Calculated properties

Sc-doped zinc-blende AlN (50% of cations replaced), zero pressure, one Al$_{24}$Sc$_{24}$N$_{48}$ SQS by DFT-LDA -> lattice constant a 4.572 Å
amorphous In-Ga-O with In:Ga = 3:1, O atom (bonded to 1 In and 2 Ga; 3.00 Å from the defect) at an O vacancy holding two H (charge 0; as two H on metals; the missing O was bonded to 1 In and 2 Ga; nearest metals Ga at 1.9 Å, Ga at 2.0 Å, In at 2.3 Å, In at 3.2 Å and Ga at 3.2 Å) by DFT (r2SCAN) (remark: not checked against measurements; a learned potential made the glass; with the core hole its sign may differ) -> initial-state O 1s binding-energy shift (relative to its element's mean in the defect-free film) -0.12 eV, initial-state O 1s binding-energy shift (relative to the same atom without the defect) 0.01 eV
otherwise clean (2×1)-Si(001) with a lone Ga atom right below the active site, reaction H* + H* → H2(g) (recombinative desorption) at the two atoms of one dimer (Si-H and Si-H), 2.36 nm² slab cell by transition-state theory on r2SCAN+rVV10 (remark: this method missed its lab check on barriers) -> log10 of the rate constant of crossing the barrier in s⁻¹ (400 °C) -4.9, log10 of the rate constant of crossing the barrier in s⁻¹ (600 °C) -0.7, log10 of the rate constant of crossing the barrier in s⁻¹ (800 °C) 2.0, log10 of the rate constant of crossing the barrier in s⁻¹ (1000 °C) 3.8
zinc-blende Si$_{0.5}$Ge$_{0.5}$, F–Sn complex (F$_{i}$–Sn$_{Ge}$), an ordered alloy, charge -1, atom: Sn with 4 Si at 2.55 to 2.63 Å, part of the defect by PBEsol ΔSCF on r2SCAN geometries (remark: such values missed their lab check, which had only other elements; the reference defect: metastable, as the same atoms form a lower defect; one k-point can split like atoms by about 0.3 eV) -> core-level Sn 3d binding-energy shift (relative to Sn on Ge's site at charge 0) -0.53 eV
gas-phase reaction MoCl3(NH2)2 → MoCl3(NH2) + NH2 by ωB97M-V//PBE0-D3(BJ) (remark: not checked against measurements) -> bond dissociation enthalpy at 298 K 231.6 kJ/mol, Gibbs energy of reaction at 298 K and 1 bar 175 kJ/mol, Gibbs energy of reaction at 500 K and 1 bar 138 kJ/mol, Gibbs energy of reaction at 700 K and 1 bar 102 kJ/mol
conversion of surface-bound cyclo[CH(O)CHCHCHCH] to cyclo[CCH(O)CHCHCH] by O adatoms, with OH* as co-product, on Rh(211) by harmonic transition-state theory on rev-vdW-DF2 (remark: this method missed its lab check on barriers) -> log10 of the forward rate constant in s⁻¹ (200 °C, per site at unit coverages) -0.4, log10 of the forward rate constant in s⁻¹ (300 °C, per site at unit coverages) 1.9, log10 of the forward rate constant in s⁻¹ (400 °C, per site at unit coverages) 3.5, log10 of the backward rate constant in s⁻¹ (300 °C, per site at unit coverages) 1.0
bare r-TiO$_{2}$(110) (r = rutile), etch step *TiBr + HBr(g) → *TiBr-Br + H (on 1 O) (HBr splitting its H-Br bond; once the site has reacted with 1 HBr), lateral cell area of 1.15 nm² by ωB97M-V//r2SCAN+rVV10 (remark: not checked against measurements; sensitive to the slab's thickness) -> adsorption energy before reaction (negative if bound) -0.36 eV
β-PtI2 (P21/c) by RPBE//rev-vdW-DF2 (remark: not checked against measurements) -> formation energy (from solid Pt and I₂ gas) -0.15 eV per atom
C dangling bond (backed by three Si, a C adatom over a second-layer C) with added H near the interface of SiO2 on the polar faces of 4H-SiC, depth 0.4 Å in a-SiO$_{2}$ from interface 1, on Si-face 4H-SiC (0001) by DFT (r2SCAN) (remark: one site in one model; shallow levels aren't counted; a lower structure may be missing) -> stable charge across the gap of 4H-SiC 0.00 e
In-Ga-Zn oxide (amorphous, 1:1:2 metal atomic ratio), O atom (neighbours Ga at 1.89 Å (which has 4 O), Zn at 1.97 Å (4 O), Zn at 2.01 Å (4 O), Zn at 2.04 Å (4 O); 2.21 Å from the defect) at an O vacancy (charge +2; the missing O was bonded to 2 Ga and 1 Zn; nearest metals Ga at 1.7 Å, Zn at 1.9 Å, Ga at 1.9 Å, Zn at 3.3 Å and In at 3.3 Å) by r2SCAN with half a core hole (remark: such values missed their lab check; a learned potential made the glass; the structure isn't a minimum in HSE06; includes a lasting rearrangement of the glass) -> shift of the onset of the O K-edge absorption (relative to the same atom without the defect) 0.87 eV, shift of the centroid of the O K-edge absorption (relative to the same atom without the defect) 0.06 eV
CH$_{3}$CH(CH$_{3}$)CH$_{3}$(a) → CH$_{3}$CH(CH$_{2}$)CH$_{3}$(a) + H(a) on RhAl(110)-Al/Rh by harmonic transition-state theory on rev-vdW-DF2 (remark: this method missed its lab check on barriers) -> log10 of the forward rate constant in s⁻¹ (200 °C) 3.9, log10 of the forward rate constant in s⁻¹ (300 °C) 5.4, log10 of the forward rate constant in s⁻¹ (400 °C) 6.5, log10 of the backward rate constant in s⁻¹ (300 °C, per site at unit coverages) 8.4, log10 of the reaction probability per collision from the gas (300 °C) -6.0
one Ti atom on free-standing monolayer h-BN with a single B vacancy, at 2% biaxial tension by rev-vdW-DF2 on r2SCAN+rVV10 geometries (remark: not checked against measurements; leaving the opening costs more) -> barrier to pass through the sheet from where it lands 1.07 eV
bare CoSi$_{2}$(111) slab whose topmost trilayer is Si–Co–Si, surface Co atom (bonded to 7 Si, and to Ti of the adsorbate; 0.4 Å below the adsorbate-free surface's top heavy atom) beside intact adsorbed TiCl4, adsorption density 0.91 nm⁻² by r2SCAN+rVV10 (remark: at best metastable, as a reacted form is lower) -> shortest bond length Co-Si 2.24 Å, longest bond length Co-Si 2.46 Å, bond length Co-Ti (to the adsorbate) 2.43 Å
amorphous Al$_{2}$O$_{3}$ with 7.2×10¹⁴ OH/cm², reaction O-H* + HfCp2Me2 → O-Hf(C5H5)Me2* + CpH (HfCp2Me2 = bis(cyclopentadienyl)dimethylhafnium), lateral cell area 1.11 nm², under 10 Pa of gas by transition-state theory on rev-vdW-DF2//r2SCAN+rVV10 (remark: this method missed its lab check on sticking probabilities; a lower path may exist; includes a surface proton's move; one patch of a glass that a learned potential made; the slab has a lower form; with estimated vibrations) -> log10 of the net rate per site in s⁻¹, ignoring competing reactions (150 °C) -2.3, log10 of the net rate per site in s⁻¹, ignoring competing reactions (250 °C) -2.4, log10 of the net rate per site in s⁻¹, ignoring competing reactions (350 °C) -2.5, log10 of the net rate per site in s⁻¹, ignoring competing reactions (450 °C) -2.5
Zr (P6$_{3}$/mmc, #194), He_i at the I2 fault lying in the (0001) plane by DFT (r2SCAN) (remark: not checked against measurements) -> segregation energy (on the lowest site in the fault, negative if bound) -0.335 eV
He–As pair (neutral atoms, isolated), lowest electronic state found, head-on collision, vs. center-of-mass energy by scalar-relativistic CCSD(T) (remark: not checked against measurements) -> distance of closest approach (at 1000 eV) 0.2315 Å, distance of closest approach (at 3000 eV) 0.1318 Å
O-modified TiN(100) (2.8 O nm⁻² added to the bare surface), recoil ejection of O from the surface, T = 0 K, cell area A = 0.71 nm², outward recoil ⊥ surface, outermost O bound to 1 surface Ti by RPBE on r2SCAN geometries (remark: not checked against measurements) -> frozen-atom removal energy (to take neutral O far away with every atom frozen) 7.02 eV
adsorbate-free Cu (111) facet, C atom (bonded to O and 2 C, and to Cu of the surface; C-O 1.31 Å, C-C 1.40 to 1.53 Å, C-surface Cu 2.36 Å) of intact adsorbed hexafluoroacetylacetone (enol), adsorption density 1.14 nm⁻² by r2SCAN+rVV10 -> height above the adsorbate-free surface's top heavy atom 2.3 Å
gallium-doped wurtzite AlN (50% of cation sites), cell relaxed to zero stress, single Al$_{24}$Ga$_{24}$N$_{48}$ SQS, lowest-energy polarization inversion path found with no imposed uniformity, 48 f.u. by HSE06 on r2SCAN+rVV10 geometries -> theoretical band gap (at the transition state) 4.04 eV
gas-phase reaction Sn(dmae)2 → Sn(dmae) + dmae, dmae: 2-dimethylaminoethoxo by PBE0-D3(BJ) (remark: not checked against measurements) -> bond dissociation enthalpy at 298 K 361.9 kJ/mol, reaction entropy at 298 K and 1 bar 224 J/(mol K)
Mo (Im-3m), (3 3 -2) surface, unreconstructed, vicinal to (110) by RPBE on rescaled PBEsol geometries (remark: not checked against measurements) -> work function 3.81 eV
diamond (C), N–As complex (NC–AsC), q = 0, point group Cs by RPBE at r2SCAN's lattice (remark: further local modes may be missing) -> mean distance from N to 2 C neighbours (for the defect's N) 1.377 Å
SiFI adsorbed on Si-terminated tetragonal MoSi2(112) by optB88-vdW//rev-vdW-DF2 (remark: the same calculation in rev-vdW-DF2 missed its lab check; some starts fell apart, so it may be short-lived) -> formation energy (against HF(g), SiH4(g), HI(g) and H2(g)) -2.68 eV
the gas-phase dissociative electron attachment e⁻ + MoI5 → MoI4 + I⁻ by B2GP-PLYP-D3(BJ)//ωB97X-D3(BJ) (remark: not checked against measurements) -> thermochemical threshold energy at 0 K -1.76 eV
amorphous HfO2 with 6.7 OH per nm², HfCl4 adsorbed on a full inhibitor layer of acetic acid (bound by AcOH + OH* → C2H3O2* + H2O; 6.7 per nm²), 1.19 nm² cell, gas at 10 Pa by transition-state theory on r2SCAN+rVV10 (remark: not checked against measurements; one patch of a glass that a learned potential made; with estimated vibrations) -> log10 of the equilibrium fractional coverage by the intact molecule, ignoring reactions (250 °C) -0.6
cubic BP, interstitial W (W$_{i}$) by hybrid DFT (HSE06) (remark: a lower state may be missing; spin-orbit coupling matters here, and is left out; less sure for a partly filled d or f shell; this method missed its lab check) -> transition level above valence band (+1/0) 0.75 eV, transition level below conduction band (+1/0) 1.21 eV
OH/NH-terminated β-Si$_{3}$N$_{4}$(0001) (6.0 and 6.0 nm⁻², respectively), ordered monolayer of the aminosilane C14H16F17NSi (O-H* + R-SiMe2(NMe2) → O-SiMe2R* + HNMe2, R = 1H,1H,2H,2H-perfluorodecyl), molecules packed at 2 per nm², 1 to a cell by rev-vdW-DF2 (remark: this kind of calculation missed its lab check; such tilts were far too large) -> tilt of the tails from the surface normal 56 degrees
gas-phase reaction [RhCl(CO)2]2 → 2 RhCl(CO)2 by PBE0-D3(BJ) (remark: not checked against measurements) -> dissociation enthalpy at 298 K 234.1 kJ/mol, reaction entropy at 298 K and 1 bar 206 J/(mol K)
interstitial H near the interface of HfO2/SiO2 on Si(001), 1.0 Å into the Si from interface 1, the upper (001) face of Si against SiO2, bonded to 2 Si at charge +1, bonded to 1 Si at charge -1 by hybrid DFT (HSE06) (remark: one site in one model; this method missed its lab check) -> isotropic Si-29 hyperfine coupling of the atom with the most spin (charge state 0) -101.6 MHz
wurtzite AlN with 8.33% Ca and 8.33% Si on the cation sublattice, (0001) film, biaxial strain ε = -1%, one quasi-random cation arrangement in an Al$_{40}$Ca$_{4}$Si$_{4}$N$_{48}$ cell by DFT-LDA (remark: not checked against measurements) -> longitudinal sound speed along c at open circuit 10.50 km/s
Re(0001) with 8.6×10¹⁴ cm⁻² F adsorbed on the terrace, etch step *ReF3 + *F → ReF4(g) (the Re is an adatom, and takes F from the terrace), lateral cell area of 1.05 nm² by transition-state theory on RPBE//r2SCAN+rVV10 (remark: not checked against measurements; the products lie above the transition state) -> log10 of the rate constant of crossing the barrier in s⁻¹ (25 °C) 6.4, log10 of the rate constant of crossing the barrier in s⁻¹ (250 °C) 9.2, log10 of the rate constant of crossing the barrier in s⁻¹ (600 °C) 10.7
Ge-substituted Pca2₁ Hf$_{0.5}$Zr$_{0.5}$O$_{2}$, 6.25% of cation sites, (001) film, -2% biaxial strain, one Hf$_{15}$Zr$_{15}$Ge$_{2}$O$_{64}$ SQS, lowest-barrier unconstrained switching path found, 32 f.u. by DFT-LDA (remark: not checked against measurements) -> switching barrier 16.2 meV per formula unit